First-principles data

Compound & Space group & System & Functional & Remark & Result \\
\hline
Cu6SbAsSe8 & Amm2 & - & HSE06 & doubtful: it includes the strain energy of another functional's geometry & energy of formation -0.14 eV/atom \\
rhombohedral MgVF6 & R-3 & S-on-F substitution, sublattice concentration 1/24 & HISS & - & net spin moment of the cell 3 μB; largest spin moment on one atom 0.854 μB \\
monoclinic CuBi3O6 & P2/m & - & PBEsol & doubtful & static permittivity 44.1 \\
trigonal Ca3Cu2Zn2Sb4 & P-3m1 & neutral Zn-on-Sb antisite defect (4-fold site), supercell of 44 atoms & r²SCAN & - & mean outward shift of the defect site's first shell of neighbours -0.353 Å; largest shift of a host atom 0.879 Å \\
tetragonal Ti6CuZn & P4/mmm & neutral Ti-on-Cu antisite defect, 32-atom supercell, elemental reference states & r²SCAN & - & defect formation energy 0.40 eV \\
tetragonal LiLa2CuO2S2 & P-4m2 & - & SG4 & - & calculated widest gap near the Fermi level 2.064 eV; calculated gap between filled and empty levels 2.064 eV \\
La3PtTe2 & - & (100) film, about 9 Å thick (on the ordered crystal's own axes) & HSE06 & - & calculated band gap 0.00 eV \\
(010) orthorhombic CoPTe surface & Pca21 & 5.8 Å thick & TM & - & ionization energy 4.94 eV \\
(11-20) hexagonal CaNiSi2 surface & P63/mmc & 7.7 Å thick & r²SCAN & - & work function 3.96 eV \\
hexagonal HfZr2 & P6/mmm & neutral Zr vacancy, 36-atom simulation cell, Zr-rich chemical potentials & r²SCAN & - & defect formation energy 2.17 eV \\
(010) monoclinic Ba2N2At surface & C2/c & 8.8 Å thick & HSE06 & - & calculated smallest direct gap 1.072 eV \\
(001) tetragonal IrPt surface & I41/amd & 15.5 Å thick & r2SCAN+SOC & - & density of states within about 0.2 eV of the Fermi level 1.108 states/eV per atom \\
In2F3 & C2/m & - & HSE06 & - & calculated smallest direct gap 2.644 eV \\
triclinic Lu5SbTeO12 & P1 & - & rev-vdW-DF2 & - & energy of formation -2.97 eV/atom \\
C54 titanium disilicide & - & Er-on-Ti substitution, sublattice concentration 1/12 & r²SCAN & - & substitution energy 1.83 eV \\
cubic CaInF6 & Fm-3m & - & WC & - & density of states within about 0.2 eV of the Fermi level 1.701 states/eV per atom \\